First-principles data

1. FeCo$_2$ (space group P$\bar{3}$m1, #164), (0001) facet, 12.3 Å film: optB88-vdW average DOS within approximately ±0.2 eV of the Fermi level 1.318 states/eV per atom, spin polarization near the Fermi level -70.92 %, max. atomic spin moment m$_s$ 2.473 μB
2. LaC2, (110) film, about 14 Å thick, with Ce for the outermost La: PBE nearest-neighbor distance averaged over all atoms 1.746 Å, thickness d from the bottommost to the topmost atom 11.13 Å, nearest-neighbour distance from a substitution site to the rest of the slab 2.645 Å
3. HgSnCO (space group R3m, #160), (11$\bar{2}$0) facet, 7.2 Å film: PBE nearest-neighbor distance averaged over all atoms 2.039 Å, film thickness t from the outermost nuclear positions 6.560 Å, shortest interatomic distance 1.954 Å
4. KAgSb2S4 (space group C2): r2SCAN shortest interatomic distance 2.448 Å